Computed values

According to LDA on r²SCAN+rVV10 geometries, a P4mm BaTiO3(001) ferroelectric capacitor with RuO2-terminated SrRuO3(001) top and bottom electrodes in short circuit (17 cation planes thick, ending in BaO, at -2% biaxial strain, cubic perovskite SrRuO3 strained to fit the film, abrupt single-domain model) (remark: the same calculation in r2SCAN+rVV10 missed its lab check; sensitive to spin; carriers spilled into the film in r2SCAN+rVV10, so barriers and fields reflect a pinned band edge, not the interface; includes any change in the interface's bonding) has a ΔφBn on switching P from pointing toward the electrode to pointing away from it of 1.16 eV.